First-principles data

compound  symmetry  system  functional  result
tetragonal Hf-Zr-Ru-Bi compound HfZrRu$_{2}$Bi$_{2}$  P$\bar{4}$m2  -  PBEsol  average DOS within approximately ±0.2 eV of the Fermi level 1.275 states/eV per atom; shear modulus (VRH average) 37.77 GPa; VRH Young's modulus 103.8 GPa; second-order elastic constant C$_{11}$ 185.5 GPa; second-order elastic constant C$_{12}$ 126.8 GPa; second-order elastic constant C$_{13}$ 102.1 GPa
monoclinic V-Ni compound V$_{4}$Ni  C2/m  -  HSE06  average DOS within approximately ±0.2 eV of the Fermi level 0.621 states/eV per atom
hexagonal platinum zinc silicide (PtZn$_{2}$Si)  P6$_{3}$/mmc  on the lattice of PtZn2Al  r2SCAN  average DOS within approximately ±0.2 eV of the Fermi level 0.197 states/eV per atom
anti-NiAs-type NbN  -  -  LDA  average DOS within approximately ±0.2 eV of the Fermi level 0.201 states/eV per atom; mean magnitude of the group velocity on the Fermi surface 4.885 10⁵ m/s